| Compound | Symmetry | System | Method | Remark | Result |
|---|---|---|---|---|---|
| Al5Pd6 | Immm | - | LDA | - | electronic density of states near the Fermi level (within about 0.4 eV) 0.372 states/eV per atom |
| delta′-Ti2N | - | substitutional germanium on the titanium site, 1 in every 20 substituted | HSE06 | - | electronic density of states near the Fermi level (within about 0.4 eV) 0.353 states/eV per atom |
| Ta4C2SbAs | P-6m2 | - | HSE12s | - | calculated VBM–CBM gap 0.00 eV |
| Zn7CdSeTe7 | Pm | neutral zinc self-interstitial, periodic cell with 32 atoms | HSE06 | - | calculated largest spacing between adjacent energy levels near the Fermi level 0.813 eV; calculated energy separation between the highest filled and lowest empty states 0.813 eV |
| CuCd2Mg | Fmmm | - | HSE06 | - | electronic density of states near the Fermi level (within about 0.4 eV) 0.239 states/eV per atom |
| CaPtPdGa2 | I-4m2 | neutral Pd vacancy, 25-atom cell, from the pure elements | PET-OMat-S (machine-learned potential) | - | formation enthalpy 1.10 eV |
| SnP2O6F2 | P-3 | - | LDA | - | electron effective mass m* 0.82 m0 |
| Ba4Sr4Si3Ge | P-43m | - | PET-MAD-S 1.6 (machine-learned potential) | - | bulk modulus B 28 GPa |
| ordered Si0.5Ge0.25Sn0.25 | P-3m1 | neutral silicon-site vacancy (next to 3 Ge and 1 Si), 32-atom supercell, elemental reference states | TPSS | doubtful: it includes the strain energy of another functional's geometry | formation enthalpy 2.17 eV |
| KAgCl3 | C2/c | neutral Ag interstitial, 30-atom cell | PBEsol | doubtful | total spin moment ms of the cell 0.999 Bohr magnetons |
| half-Heusler RhHfAs | F-43m | - | PET-OMat-S+D3(BJ) (machine-learned potential) | - | Hill shear modulus 59.42 GPa; VRH Young's modulus 159.2 GPa; c11 223.6 GPa; c12 136.0 GPa; c44 72.86 GPa; ν (Hill average) 0.339 |
| MoCo2Pt | - | (100) film, about 7 Å thick, with Ir for the outermost Co | PBEsol | - | mean nearest-neighbour distance 2.532 Å; thickness excluding van der Waals radii 5.625 Å; nearest-neighbor distance between a substituted site and the rest of the film 2.508 Å |